First-principles data

1. t-phase (P42/nmc) ZrO2 with Ge dopants on 6.25% of cation sites and non-charge-compensating vacancies on 3.12% of O sites, zero external stress, random alloy modelled by one Zr30Ge2O62 SQS: r2SCAN meta-GGA (remark: not checked against measurements) mean optical dielectric constant 5.16
2. splitting of surface-bound HCOOH into surface-bound CHOH and O on the ruthenium (0001) surface already carrying 1.3 ethylcyclopentadienyl ligands per square nanometer, in-plane cell area 1.59 nm²: harmonic transition-state theory on optB88-vdW//rev-vdW-DF2 (remark: the same calculation in rev-vdW-DF2 missed its lab check on clean surfaces' barriers; any barrier to entering the layer is left out) base-10 logarithm of the reaction probability per incident gas molecule at 300 °C, if not blocked by the layer -3.0
3. GaMe3 adsorbed on fluorinated rutile TiO2(110), with 5.2 terminal F and 5.2 bridging F per nm², adsorbed as the whole molecule, 0.87 per square nanometre: r2SCAN+rVV10 (remark: the gap nearly closes, so it's sensitive to the cell and method; the surface is metastable, as it has a lower form; at best metastable, as a reacted form is lower in r2SCAN+rVV10) surface preparation energy (distortion to the adsorption geometry) 0.02 eV, molecular deformation energy on adsorption 0.02 eV, interaction energy (E_int) of the distorted fragments, adsorbate and surface -0.45 eV, non-local dispersion part of the adsorption energy -0.30 eV
4. beta-Si3N4 in P6_3/m, Hf–P defect pair (HfSi–PSi), -1 charge state, slightly distorted from Cs to C1 symmetry: RPBE at r2SCAN's lattice (remark: the structure may be metastable in r2SCAN) d_min(P–N) at the defect 1.629 Å
5. single Cr atom on free-standing monolayer 1H-MoS2 with a single Mo vacancy, at its adsorption site: r2SCAN+rVV10 net atomic charge of Cr from Bader analysis 1.21 e, local magnetic moment on the Cr atom from Hirshfeld partitioning 0.75 μB, net spin moment 0 μB, d_min(Cr–S) 2.32 Å
6. aqueous cleavage of the Si-O bond of Si(OH)3-OH by two HF, associative reaction path, 1 M etchant as a preformed complex, 3 added explicit waters: DLPNO-CCSD(T)/CBS//B3LYP-D4 plus ωB97M-V/SMD solvation (remark: this method missed its lab check) Gibbs free energy of the product complex relative to the separated reactants at 25 °C -1.7 kJ mol⁻¹
7. Zr-O bond breaking by acid hydrolysis (H3O⁺, aqueous) in the Zr(OH)3-OZr(OH)3 cluster model of ZrO2, 3 extra explicit H2O, [etchant] = 1 M, hydrolysis pathway: ωB97M-V/SMD//B3LYP-D4 (remark: this method missed its lab check; the metal has fewer neighbors than in many solids, so may react far more easily than its film; the metal may hold too few waters; ωB97M-V's barriers on metals are below measured ones; forms with a further bridge, which can be much lower, were left out) overall free-energy barrier ΔG‡ (25 °C, largest climb from the reactants or any earlier minimum) 58.1 kJ mol⁻¹, per-bond log10 TST rate (rate in s⁻¹) for 1 M etchant at T = 25 °C 2.6
8. PtSi in Pnma, H substituting for Si in an off-center position: LAK + defect scattering theory (remark: not checked against measurements; the crystal distorts easily, so it may depend on the cell) average residual resistivity per at.% over crystal directions, dilute limit 15.1 μΩ cm per at.%
9. C in Fd-3m, K at a substitutional site (KC): r2SCAN meta-GGA (remark: the spin is unsure) no. of unpaired electrons for defect charge +1 2, no. of unpaired electrons for defect charge 0 1, no. of unpaired electrons for defect charge -1 2, no. of unpaired electrons for defect charge -2 1, K site-projected magnetic moment inside the PAW augmentation sphere, defect charge +1 0.36 μB, K site-projected magnetic moment inside the PAW augmentation sphere, defect charge 0 0.14 μB
10. SiH4* on Si-terminated tetragonal MoSi2(112) precovered with 16.9 Si*/nm², in-plane cell area 1.24 nm²: optB88-vdW//rev-vdW-DF2 (remark: the same calculation in rev-vdW-DF2 missed its lab check on clean surfaces; the surface itself rearranges; the layer rearranges into a lower form than its reference; the layer has a lower arrangement that the search missed) ΔE_ads (negative for stable adsorption) -0.33 eV, shift in adsorption energy vs. the clean surface (positive if weaker) -0.06 eV
11. zircon (ZrSiO4), F on the O site (FO), charge +1, atom: Zr with 7 O at 2.04 to 2.30 Å and 1 F at 2.31 Å, 2.3 Å from the defect: r2SCAN meta-GGA QTAIM atomic charge of Zr in the ground state 2.74 e, change in Zr Bader charge relative to the perfect crystal -0.01 e
12. reaction Sc(CH3C(CH2)CH3)Cp2* → ScCp2* + CH3C(CH2)CH3* on Al/Sc-terminated Al3Sc(111): harmonic transition-state theory on RPBE//rev-vdW-DF2 (remark: the path may rise further; only an estimate, as no saddle converged) log10 k_fwd (s⁻¹) at 200 °C 11.5, log10 k_fwd (s⁻¹) at 300 °C 11.6, log10 k_fwd (s⁻¹) at 400 °C 11.7, log10 kb (s⁻¹ per site, unit coverages) at 300 °C 8.1
13. gas-phase dissociative ionization e⁻ + Cu(nacnac)(CO) → Cu(nacnac) + CO⁺ + 2 e⁻, nacnac: N,N'-dimethyl-2,4-pentanediiminato: B2GP-PLYP-D3(BJ)//ωB97X-D3(BJ) (remark: not checked against measurements) thermochemical reaction threshold ΔE(0 K) 15.58 eV
14. c-Si, Tc at a substitutional site (TcSi), charge +1, spin 1, about Td symmetry, nucleus: Tc with 4 Si at 2.41 to 2.42 Å, part of the defect and with the most spin: PBEsol on HSE06 geometries (remark: not checked against measurements; not fully relaxed; another electronic state than HSE06's; not a gapped ground state in this method) quadrupole coupling eQVzz/h of ⁹⁹Tc 0.00 MHz
15. α-quartz SiO2, native Si interstitial (Si_{i}), defect charge +3, electron spin 1/2, point symmetry ~C1: DD-PBE0 on HSE06 geometries (remark: this charge is never the stable one) net spin magnetization summed over all O sites 0.34 electrons, net spin magnetization summed over all Si sites 0.66 electrons
16. gas-phase ion-pair dissociation e⁻ + S2Cl2 → SSCl⁺ + Cl⁻ + e⁻, parent molecule: disulfur dichloride: ωB97M-V//ωB97X-D3(BJ) (remark: not checked against measurements) thermochemical reaction threshold ΔE(0 K) 7.70 eV